DFT results

Compound  Symmetry  Functional  Electronic DOS in a window of about ±0.4 eV centered on the Fermi energy [states/eV per atom]
MoW2TaSe8  Imm2  r²SCAN+D3(BJ)  0.300